Simulation summary

diffusion of the Ru_i defect along the Σ = 5 (210)[001] symmetric tilt CSL boundary in RuAl of the CsCl structure type
functional: r²SCAN
remark: not checked against measurements; the defect's lowest form includes an antisite, and might come apart
segregation energy referenced to the identical defect in bulk RuAl (negative values favor segregation): -2.63 eV

diffusion of the Ru vacancy along the coincidence interface of RuAl(110) with Ti(0001), matched at 10:18 surface cells, rotated by 5.3°, Ti strained by -2.2% and -4.2%
functional: r²SCAN
remark: this method missed its lab check; an idealized interface
segregation energy referenced to the identical defect in bulk RuAl (negative values favor segregation): -0.15 eV

diffusion of the Al vacancy along the coincidence interface of RuAl(110) with Si-terminated 3C-SiC(111), 13:20 coincidence cell, rotation angle 16.1°, SiC strained by 0.8% and -1.3%
functional: RPBE
remark: the same calculation in r2SCAN missed its lab check; an idealized interface; not relaxed in its magnetic state
segregation energy referenced to the identical defect in bulk RuAl (negative values favor segregation): -1.36 eV

diffusion of the Al self-interstitial along the coincidence interface of RuAl(110) with Ti-terminated TiN(111), 13:21 coincidence cell, rotation angle 11.3°, TiN strained by 1.7% and -1.2%
functional: GGA-PBEsol
remark: the same calculation in r2SCAN missed its lab check; an idealized interface; the defect's lowest form includes an antisite, and might come apart
segregation energy referenced to the identical defect in bulk RuAl (negative values favor segregation): -1.96 eV